Task: estimate the RPBE on r2SCAN geometries result for one impact of a neutral 25 eV Ar atom on fluorinated m-HfO2(-111) holding 18.3 F/nm², after 2.3/nm² exchanges of O for 2 F (normal-incidence trajectory, lateral offset 1.32 Å from F (1.0 Å above top) and 0.56 Å from Hf (0.5 Å below top), T = 0 K) (remark: not checked against measurements; one trajectory, not a mean; too near zero to tell its sign).
Answer: net energy change of the relaxed slab plus any departed species at rest, relative to the pristine slab and the free projectile -0.19 eV